{"formula": "AlSb (F-43m) at 6.25% C occupancy of the Al site (1.1×10²¹ C atoms per cm³)", "case": "neutral dopant repeated periodically, cell clamped at the dopant-free r2SCAN+rVV10 lattice, SO coupling ignored", "xc": "r2SCAN", "remark": "not checked against measurements", "share of the conduction band edge on C [%]": 5.5, "spin splitting of the conduction band edge (minority minus majority) [eV]": 0.024}